{"formula": "an extra Sc atom in organosilicate glass (SiCOH) with one methyl group to three Si", "case": "charge +2, Fermi level at mid-gap, mean over cells' lowest sites", "xc": "HSE06 on r²SCAN geometries", "remark": "not checked against measurements; the glass is a bond-switching model", "solution energy (against a free Sc atom) [eV]": -3.43}
{"formula": "tetragonal TiAl3 (titanium trialuminide)", "sg": "I4/mmm, #139", "case": "Y_Al, the lowest of the inequivalent sites", "xc": "DFT-r2SCAN", "remark": "not checked against measurements", "solution energy (against bulk Y and bulk Al) [eV]": 1.49}